DFT results

With HISS, we obtain for dangling bond on a silicon atom with two Si and one O nearest neighbors, in the vicinity of the HfSiO4/Si(001) interface (0.7 Å into the Si from interface 1, the upper (001) face of Si against HfSiO4, total charge 0, reaction: Si• + H2 → Si-H + H) (remark: one path at one site in one model; the released atom ends up bonded, not free; the same calculation in HSE06 missed its lab check) an energy of the reaction-path starting point relative to the neutral dangling bond and H2 at infinite separation of 0.17 eV, a relative energy of the transition state (zero: separated neutral dangling bond and H2 gas molecule) of 1.02 eV and a total-energy change from separated reactants to separated products of 0.91 eV.
Calculations on one Cl2 molecule in borophosphosilicate glass (BPSG) with 3 B and 2 P atoms per 14 Si atoms (Si28B6P4O75 cell) (at one cell's bottleneck, in a ring of 5 Si, 1 B, 1 P and 7 O atoms, centred 2.19 Å from the nearest atom of the undisturbed glass, closest contact Cl to B 2.56 Å, at the transition state) with r2SCAN+rVV10 (remark: the glass is a bond-switching model) yield a maximum guest harmonic frequency in the frozen-host approximation of 540 cm^-1, a 2nd largest harmonic wavenumber of the guest species with the host immobilized of 260 cm^-1, a 3rd highest guest harmonic frequency in the frozen-host approximation of 190 cm^-1, a 4th highest harmonic frequency from the guest-only partial Hessian of 170 cm^-1 and a 5th highest harmonic frequency from the guest-only partial Hessian of 160 cm^-1.
Calculations on a Zn atom (with a share of the trapped electrons; neighbours O at 1.99, 2.00 and 2.12 Å; nearest metal Zn at 2.46 Å; 1.77 Å from the defect) at an O vacancy holding one H (charge -1; as H on metal; the missing O was bonded to 4 Zn; nearest metals Zn at 1.4 Å, Zn at 1.6 Å, Zn at 1.8 Å, Zn at 2.2 Å and Zn at 3.6 Å) in amorphous Ga-Zn oxide (Ga:Zn = 1:5) with r2SCAN ΔSCF (remark: not checked against measurements; a learned potential made the glass; metals trap two of the electrons, and in HSE06 such forms are almost never as stable as charge +1; without the cell's charged background, about 0.2 eV higher per unit of positive charge) yield a Zn 2p core-level shift (CLS) from the mean Zn binding energy in the pristine film of 0.20 eV.
Calculations on the isolated neutral S–Br diatomic system (lowest-lying state found, unrestricted orbitals) with scalar-relativistic ωB97M-V (remark: unlike r2SCAN's) yield a difference between the numbers of majority- and minority-spin electrons at 0.3 Å of 1 and a difference between the numbers of majority- and minority-spin electrons at 0.5 Å of 3.
With HSE06 on r2SCAN+rVV10 geometries, we obtain for In-substituted Al0.67Sc0.33N in the rocksalt structure (In cation-site fraction 16.7%) (fully relaxed Al24Sc16In8N48 supercell, one special quasi-random structure) (remark: not checked against measurements) a valence band offset relative to the wurtzite phase (anion-aligned) of 0.83 eV and a conduction-band offset relative to the wurtzite phase, aligned at the anions of -0.20 eV.
Calculations on gaseous HfI2 (name: hafnium diiodide) with B2GP-PLYP-D3(BJ)//ωB97X-D3(BJ) yield a singlet–triplet electronic energy gap (ET − ES) of 0.26 eV.
With r2SCAN + Boltzmann transport with a constant relaxation time, we obtain for HgTaS2 (space group R-3m) (r2SCAN-relaxed structure) (remark: this method missed its lab check on Hall coefficients for a constant mean free path; without dispersion, so weakly bound layers or chains may lie too far apart; the lattice has imaginary phonons at 295 K in one or more functionals; so anisotropic that a polycrystal's value can lie far from the mean) an ordinary RH (B ∥ a, B → 0, 295 K) of -1.41 ×10⁻¹⁰ m³/C, an ordinary weak-field Hall coefficient at 295 K with the field along the c axis (negative for electron-like carriers) of -2.83 ×10⁻¹⁰ m³/C and an ordinary Hall coefficient R0 in the weak-field limit at 295 K, averaged over directions (negative for electron-like carriers) of -1.88 ×10⁻¹⁰ m³/C.
Calculations on bis(tert-butylimido)bis(dimethylamido)molybdenum adsorbed on a full inhibitor layer of acetylacetone (enol) (bound by Hacac + OH* → C5H7O2* + H2O; 3.6 per nm²), less one molecule per cell, on amorphous Al2O3 surface with an OH density of 7.2 nm⁻² (simulation cell cross-section 1.11 nm²) with optB88-vdW//r2SCAN+rVV10 (remark: not checked against measurements; crowded by its periodic images; one patch of a glass that a learned potential made; the slab has a lower form) yield a molecular ΔE_ads (negative for binding) of -1.47 eV.
Calculations on silicon on an arsenic site at an antiphase domain boundary lying on (110) in GaAs (gallium(III) arsenide) (space group F-43m) (after in-plane rigid-body translation from the ideal structure, charge state -1, relative to the same site in the bulk) with PBEsol on rescaled r2SCAN geometries (VASP) (remark: not checked against measurements) yield a site energy at 1.1 Å from the fault center with 1 As and 3 Ga neighbors of -0.374 eV and a site energy at 3.0 Å from the fault center with 4 Ga neighbors of 0.039 eV.
Calculations on wurtzite AlN co-doped with Mg (8.33% of cation sites) and Sn (8.33% of cation sites) (fully relaxed Al40Mg4Sn4N48 supercell, one special quasi-random structure) with PBEsol (remark: the same calculation in r2SCAN+rVV10 missed its lab check) yield a squared thickness-mode coupling factor k_t² of 8.9 %.
Calculations on an unsupported 1.2-nm-thick nanosheet with (110) faces, made of CoAl (cobalt aluminide) (space group Pm-3m) (slab of 6 atomic layers, ordered Cl adlayer (8.9 atoms/nm²) on the top surface) with RPBE on rescaled PBEsol geometries yield an electronic density of states D(EF) per atom of the conducting material of 0.471 states/(eV atom).
With LC-ωPBE-D3(BJ)/SMD//B3LYP-D4, we obtain for the Si-O bond-breaking step in wet etching of borosilicate glass (cluster model SiF3-OB(OH)3⁻) by aqueous HF2⁻ (associative pathway, 3 additional explicit waters, etchant concentration 1 mol/L) (remark: this method missed its lab check; continuum solvation is poor at so high a charge) a Gibbs free energy of association of the separated reactants into the reactant complex at 25 °C of 32.3 kJ mol⁻¹, a Gibbs free energy of the first transition state (Si-F bond formation) relative to the separated reactants at 25 °C of 41.3 kJ mol⁻¹, a free-energy difference at 25 °C (first intermediate, an adduct, minus separated reactants) of -1.0 kJ mol⁻¹, a ΔG(TS2, Si–O formation + H transfer) vs. separated reactants at 25 °C of 26.2 kJ mol⁻¹, a ΔG(separated reactants → adduct Int2) at 25 °C of -1.4 kJ mol⁻¹ and a ΔG‡ for H transfer via TS3 measured from the separated reactants at 25 °C of -1.9 kJ mol⁻¹.
With rev-vdW-DF2, we obtain for Mo(PF3)3 adsorbate on the silicon-terminated (112) face of tetragonal-phase MoSi2 a d_min(Mo–Si), adsorbate Mo to surface Si of 2.72 angstrom, a shortest adsorbate-surface Mo-Mo bond length of 3.37 angstrom, a maximum Mo-P bond length within the adsorbate of 2.35 angstrom and a maximum F-P bond length within the adsorbate of 1.60 angstrom.
With detailed balance with unit sticking on rev-vdW-DF2, we obtain for C2H4 adsorbed on Si-terminated TiSi(210) (axes b < c < a) (remark: this method missed its lab check on binding energies) a log10(k_des/s⁻¹) at 200 °C of 8.7, a log10(k_des/s⁻¹) at 300 °C of 10.0 and a log10(k_des/s⁻¹) at 400 °C of 11.0.
With ωB97M-V//ωB97X-D3(BJ), we obtain for the gas-phase release of a singly charged bromine cation from CoBr(CO)⁺ to form Co(CO) (remark: not checked against measurements; spin-contaminated) an energy change on dissociation at 0 K of 7.12 eV.
With PBEsol on HSE06 geometries, we obtain for interstitial F next to interstitial H in monoclinic ZrO2 (space group P21/c) (charge +1, spin 1/2, about C1 symmetry, nucleus: Zr with 7 O at 2.06 to 2.33 Å and 1 F at 2.25 Å, 2.23 Å from the atom with the most spin) a ⁹¹Zr nuclear quadrupole coupling constant (NQCC) of 25.6 MHz and a Voronoi spin population of the atom of -0.002 electrons.